When MgPt2Sn2 (#164) is calculated with r2SCAN+rVV10, calibrated, the ¹¹⁹Sn isomer shift is 1.66 mm/s.
We ran r2SCAN+rVV10, calibrated on Li2Sn2S3 (C2/m) and found that its ¹¹⁹Sn isomer shift is 3.50 mm/s.
When NiAuSn2 (#164) is calculated with r2SCAN+rVV10, calibrated, the ¹¹⁹Sn isomer shift is 1.89 mm/s.
When Li3Sn4Se8 (#166) (element: Sn) is calculated with r2SCAN+rVV10, calibrated, the ¹¹⁹Sn isomer shift is 2.45 mm/s.